First-principles data

[r2SCAN with half a core hole] amorphous In-Ga oxide (In:Ga = 1:5), O atom (neighbours Ga at 1.84 Å (which has 4 O), In at 2.13 Å (5 O), In at 2.18 Å (6 O); 2.51 Å from the defect) at an O vacancy (charge 0; the missing O was bonded to 1 In and 2 Ga; nearest metals Ga at 1.5 Å, Ga at 1.7 Å, In at 2.2 Å, Ga at 3.5 Å and Ga at 3.6 Å), 1 eV broadening, energy scale calibrated to ZnO's measured peak (remark: not checked against measurements; a learned potential made the glass): maximum cross-section σ_max of the 1st of 3 O K-edge absorption peaks = 1.15 Mb, X-ray absorption cross-section σ at the 2nd of 3 O K-edge peaks = 0.97 Mb, O K-edge XANES intensity at the top of peak 3 of 3 (as a cross section) = 0.87 Mb
[r2SCAN with half a core hole] amorphous InGaZnO4 with a low mass density of 5.53 g cm⁻³, O atom (neighbours Ga at 1.86 Å (which has 4 O), Zn at 1.88 Å (4 O), Zn at 1.98 Å (4 O)), defect-free, melt-quenched sample 5, broadened by 1 eV, energy scale aligned to the experimental peak of ZnO (remark: not checked against measurements; a learned potential made the glass): maximum cross-section σ_max of the 1st of 3 O K-edge absorption peaks = 1.18 Mb, X-ray absorption cross-section σ at the 2nd of 3 O K-edge peaks = 0.86 Mb, O K-edge XANES intensity at the top of peak 3 of 3 (as a cross section) = 0.55 Mb
[LAK with a full core hole on r2SCAN geometries] amorphous oxide of Ga and Zn in the atomic ratio 2:1, O atom (neighbours Ga at 1.81 Å (which has 4 O), Zn at 1.84 Å (4 O), Zn at 1.95 Å (4 O)), defect-free, melt-quenched sample 5, broadened by 1 eV, energy scale aligned to the experimental peak of ZnO (remark: not checked against measurements; a learned potential made the glass): maximum cross-section σ_max of the 1st of 3 O K-edge absorption peaks = 1.11 Mb, X-ray absorption cross-section σ at the 2nd of 3 O K-edge peaks = 0.47 Mb, O K-edge XANES intensity at the top of peak 3 of 3 (as a cross section) = 0.42 Mb
[r2SCAN with half a core hole] amorphous oxide of In and Zn in the atomic ratio 5:1, O atom (neighbours In at 2.06 Å (which has 6 O), In at 2.07 Å (5 O), In at 2.13 Å (5 O)), defect-free, melt-quenched sample 6, broadened by 1 eV, energy scale aligned to the experimental peak of ZnO (remark: not checked against measurements; a learned potential made the glass): maximum cross-section σ_max of the 1st of 2 O K-edge absorption peaks = 0.96 Mb, X-ray absorption cross-section σ at the 2nd of 2 O K-edge peaks = 0.84 Mb